Calculated properties

With DFT-HSE06, we obtain for gold at the gallium position in GaN (charge +1, spin 3/2, about C3v symmetry, nucleus: Ga with 4 N at 1.94 to 1.96 Å, 3.23 Å from the atom with the most spin, mean of 3 alike) (remark: the isotropic part lacks core polarization) an A_iso(⁶⁹Ga) of -17.0 MHz and an axial hyperfine coupling constant b of ⁶⁹Ga (with A∥ = a + 2b) of 0.84 MHz.
With DFT-HSE06, we obtain for titanium at the gallium position complexed with carbon at the oxygen position in monoclinic Ga₂O₃ (charge 0, spin 1/2, on the Ga site with 6 O at a mean 2.00 Å and the O site with 3 Ga at a mean 1.87 Å, about Cs symmetry, nucleus: Ga with 3 O at 1.86 to 1.89 Å and 1 C at 1.89 Å, 1.89 Å from the atom with the most spin, mean of 2 alike) (remark: this charge is never the stable one; the isotropic part lacks core polarization) an A_iso(⁶⁹Ga) of -123 MHz and an axial hyperfine coupling constant b of ⁶⁹Ga (with A∥ = a + 2b) of 3.99 MHz.